Simulation summary

| formula | case | functional | remark | result |
|---|---|---|---|---|
| vapor-phase conversion of GeCl₄ and AlH₃ into GeHCl₃ and AlH₂Cl by exchange of ligands | - | transition-state theory with Eckart tunneling on CCSD(T)//ωB97X-D3(BJ) | not checked against measurements; part of the path wasn't followed, so the barrier may be higher; overstated, as the saddle lies below the reactants; its basis overbinds saddles with such heavy atoms, so the barrier is probably too low | log10 of the high-pressure-limit rate constant (cm³ molecule⁻¹ s⁻¹) at 100 °C -12.9; log10 of the high-pressure-limit rate constant (cm³ molecule⁻¹ s⁻¹) at 200 °C -13.0; log10 of the high-pressure-limit rate constant (cm³ molecule⁻¹ s⁻¹) at 300 °C -12.9; log10 of the high-pressure-limit rate constant (cm³ molecule⁻¹ s⁻¹) at 400 °C -12.9 |
| a-InGaZnO₄ (cooling rate 3 K/ps) | In atom (neighbours O at 2.05, 2.16, 2.19 and 2.37 Å; nearest metal Zn at 2.95 Å; 2.04 Å from the defect) at an O vacancy holding one H (charge 0; as H on metal; the missing O was bonded to 1 In, 1 Ga and 1 Zn; nearest metals Ga at 2.0 Å, In at 2.0 Å, Zn at 2.1 Å, Zn at 2.8 Å and Ga at 3.0 Å) | LAK on r2SCAN geometries | a learned potential made the glass; it may ionize in a larger cell; this form is never the stable one in HSE06 | atomic s spin population ρs in the PAW sphere 0.048 electrons; l = 1 projected spin population in the atom's PAW augmentation sphere 0.029 electrons; atomic d spin population ρd within the PAW radius 0.005 electrons |
| electron ionization of gaseous BCl(OH)₂ with neutral loss of BCl(OH) to leave OH⁺ and 2 free electrons | - | ωB97M-V//ωB97X-D3(BJ) | not checked against measurements | thermodynamic threshold energy at 0 K 19.32 eV |
| 2H polytype of MoS₂ (P63/mmc) with niobium replacing 12.5% of the molybdenum (2.3×10²¹ dopant atoms per cm³) | bulk layered structure, periodically repeated neutral impurities, r2SCAN+rVV10 lattice of the pure host, spin-orbit coupling not included | TASK on r2SCAN+rVV10 geometries | not checked against measurements | hole Fermi energy Ev − EF of the undoped host at equal hole density in the rigid-band approximation 0.741 eV; density of states at the Fermi energy for a rigid-band model of the pristine host with equal hole density 8.1e+21 per eV per cm³ |
| Pca2₁ ZrO₂ with 6.25% Y on cation sites, compensated by vacancies on 1.56% of O sites | (111) film, +1% biaxial strain, Zr₃₀Y₂O₆₃ SQS cell, homogeneous polarization switching with polar and spacer layers interchanged | LDA | not checked against measurements | switching barrier Eb 24.7 meV per formula unit; energy of the switched state referenced to the as-built state, dopants staying on the same sites 15.1 meV per formula unit; spontaneous polarization Ps (half the switched charge along c) 47.4 μC cm⁻² |
| initially bare Mo(100), after adsorbing 2.5 F per nm² | removal of one surface atom as Mo(g), 0.79 nm² cell | rev-vdW-DF2//r2SCAN+rVV10 | not checked against measurements; a rebuilt layer, which a real surface needn't reach; an upper bound; r2SCAN+rVV10's magnetism here may be an artefact | energy of removal at the most favourable site found, using surface ligands where any are needed 7.01 eV |
| isolated neutral F–Ga atom pair | lowest potential curve found, separated-atom asymptote set to zero | scalar-relativistic ωB97M-V | not checked against measurements | V(r = 0.45 Å) 750.2 eV; V(r = 0.5 Å) 545.7 eV; V(r = 0.6 Å) 307.2 eV; V(r = 0.7 Å) 183.3 eV; V(r = 0.8 Å) 112.0 eV; V(r = 0.9 Å) 64.99 eV |
| bare W(110) | inhibitor layer of benzoic acid (bound by PhCOOH → C7H5O2* + ½ H2), 1.48 nm² cell | rev-vdW-DF2//r2SCAN+rVV10 | r2SCAN+rVV10 missed its lab check on layers' densities and losses | saturated surface coverage, with filling stopped when sites run out or the energy gain per further molecule is more than 2.0 eV below that of the first 2.0 molecules per nm² |
| (0001)-oriented GaN with OH (θ = 0.75) and H₂O (θ = 0.25) preadsorbed on separate top Ga atoms, plus HF adsorbed at an areal density of 7.6 × 10¹⁴ cm⁻² | A = 1.05 nm² per surface cell | r2SCAN+rVV10 | a rebuilt layer, which a real surface needn't reach; the polar slab has an unscreened field; the starting surface has a lower form | mean net atomic charge (Bader) before modification, surface Ga that gains 1 added F neighbours 1.74 e; q_Ga from Bader analysis, averaged over surface Ga with 1 bonded added F, after modification 1.81 e; mean interatomic distance, prior to modification, along the Ga–N back bonds that stay intact, for surface Ga binding 1 added F 1.948 Å; dbb(Ga–N), mean over intact back bonds, after modification, surface Ga bonded to 1 added F 1.946 Å |
| adsorbed ZnCl₂ on Ni(111) | - | detailed balance with unit sticking on rev-vdW-DF2 | this method missed its lab check on binding energies; some starts fell apart, so it may be short-lived | log10 k_des (s⁻¹) at 200 °C -2.0; log10 k_des (s⁻¹) at 300 °C 1.0; log10 k_des (s⁻¹) at 400 °C 3.1 |
| zinc-blende carborundum | B_Si, 3C polytype, charge 0, spin 1/2, about C3v symmetry, nucleus: C with 4 Si at 1.89 to 1.90 Å, 2.96 Å from the atom with the most spin, mean of 3 alike | PBEsol on HSE06 geometries | - | ¹³C Fermi contact term a 10.1 MHz; dipolar part of the ¹³C hyperfine interaction, (A∥ − A_iso)/2 5.07 MHz; Voronoi spin population of the atom 0.047 electrons |
| In₂O₃ with an amorphous structure | O atom (bonded to 4 In at 2.11 to 2.18 Å), defect-free, melt-quenched sample 1 | r2SCAN with semicore states | such values missed their lab check; a learned potential made the glass | ¹⁷O quadrupolar coupling constant C_Q 3.07 MHz |
| *CH₂OH → *CH₂ + *OH on the Si-terminated (112) facet of tetragonal-phase WSi₂ | - | rev-vdW-DF2 | not checked against measurements; the surface itself rearranges | energy of reaction with all species adsorbed separately -1.44 eV |
| the second transition state in the aqueous cleavage of the Si-N bond of Si(NHSiH3)(NH2)2-NHSiH3 (a cluster model of silicon nitride) by HF | 3 further explicit waters, etchant at 1 mol/L, associative path; at this point: 2 H transfers | ωB97M-V/SMD//B3LYP-D4 | - | Si-N WBO (bond to leaving group) 0.53; IAO-derived charge of the silicon center 1.76 e; IAO charge on the leaving N -0.98 e |
| amorphous indium gallium zinc oxide with an atomic ratio of In:Ga:Zn = 4:2:3 | O atom (neighbours Ga at 1.80 Å (which has 4 O), Ga at 1.84 Å (3 O), In at 2.21 Å (6 O); 2.9 Å from the defect) at an O vacancy (charge +1; the missing O was bonded to 1 In, 1 Ga and 2 Zn; nearest metals Ga at 1.9 Å, Zn at 2.2 Å, Zn at 2.2 Å, In at 2.9 Å and Ga at 3.2 Å) | LAK on r2SCAN geometries | a learned potential made the glass; this form is never the stable one in HSE06 | atomic s spin population ρs in the PAW sphere 0.004 electrons; l = 1 projected spin population in the atom's PAW augmentation sphere 0.044 electrons |
| Hf(NEtMe)4 adsorbed on bare Co(0001) | adsorbed as the whole molecule, 0.68 per square nanometre | r2SCAN+rVV10 | - | shortest bond from adsorbate Hf to surface Co 3.03 Å; shortest bond from adsorbate N to surface Co 2.14 Å; largest Hf-N bond length change upon adsorption 0.102 Å; largest C-N bond length change upon adsorption 0.026 Å; largest C-H bond length change upon adsorption 0.016 Å |